[DFT (PBEsol)] NiAgAl3 (P3m1): D(E) averaged from about 0.4 eV below to about 0.4 eV above EF = 0.212 states/eV per atom, energy relative to the composition-weighted average of Ag2Al3 and Ni2Al3 in their P-3m1 forms = -13.64 meV per atom
[PBE+D3(BJ)] rhombohedral Al2SeS (R3m, #160), sheet, N = 3 layers: theoretical direct band gap = 2.443 eV
[DFT (PBEsol)] trigonal ScInN2 (P3m1, #156), (11-20) surface, thickness t = 3.6 Å: conduction band minimum below the vacuum level = 2.97 eV
[vdW-DF-C09] ZrRuV (P-62m) (remark: doubtful: it includes the strain energy of another functional's geometry): ΔEf = -0.15 eV per atom
[DFT (PBEsol)] tetragonal Al2BP3 (I-4m2, #119), (100) surface, thickness t = 3.6 Å: surface energy σ = 0.78 J/m^2
[rev-vdW-DF2] WMoSTe3 (P3m1), neutral Mo-on-W antisite, 24-atom cell: average displacement of first-nearest-neighbor atoms away from the defect site = 0.002 angstrom, maximum host-atom displacement = 0.012 angstrom
[DFT (PBE)] monoclinic GaAl2 (C2/m, #12): D(E) averaged from about 0.2 eV below to about 0.2 eV above EF = 0.390 states/eV per atom
[AM05] pyrite-type RuO2, (110) surface, thickness t = 3.4 Å (remark: doubtful: it includes the strain energy of another functional's geometry): surface energy σ = 1.63 J/m^2